DFT results

crystal & space group & case & functional & result \\
\hline
NdNaO₂ & R3̄m & at 6 GPa & GGA-PBEsol & magnetization M 0.8 μB/atom \\
AlNi₄Y₂Ge₃ & P4̄m2 & +3% uniaxial strain along [100], other dimensions held & HISS & calculated electronic band gap 0.0 eV \\
AlMn₃Ta₂ & Cmmm & +2.4% biaxial strain in the (001) plane & GGA-PBEsol & magnetization M 0.3 μB/atom \\
Zn₃Mg₃Se₅Te & P3m1 & - & PET-OMat-S+D3(BJ) (machine-learned potential) & lowest optical-branch frequency at the BZ center (negative for an imaginary mode) 23.40 cm⁻¹ \\